- Pt5CoSi2Ge [Pm, #6]: DFT (r2SCAN) N(E) within ~0.2 eV of E_F 0.309 states/eV per atom, spin polarization near E_F -47.96 %, maximum atom-resolved spin moment 1.219 Bohr magnetons
- GeSi3C3Sn [Pm, #6], +1.5% uniaxial strain along [001]: DFT-LDA N(E) within ~0.4 eV of E_F 0.110 states/eV per atom, E_strained − E_unstrained 2.511 meV per atom, applied uniaxial stress (σ > 0 for tension) 3.918 GPa
- MoW3S6Se2 [Cm, #8], +1.6% uniaxial strain along [001], other dimensions held: PET-OMAD-S+D3(BJ) (machine-learned potential) E_strained − E_unstrained 3.192 meV per atom, applied uniaxial stress (σ > 0 for tension) 3.725 GPa
- CdZnO2 [R-3m, #166]: DFT (r2SCAN) volume per atom 11.3 A^3/atom
- In2SbBr, sheet: vdW-DF-C09 (remark: doubtful) hole effective mass (harmonic mean over directions) 0.672 m₀
- BaSrRuHfO6 [F-43m]: HSEsol maximum atom-resolved spin moment 1.179 Bohr magnetons
- La3ScAg4 [Im-3m, #229]: vdW-DF-C09 density of states at the Fermi energy 0.936 states/eV per atom
- SnGeO4 [I41md, #109], +3% biaxial strain in the (001) plane, other dimensions held: revPBE+D3 E_strained − E_unstrained 18.85 meV per atom, average in-plane normal stress (+ tensile, − compressive) 7.966 GPa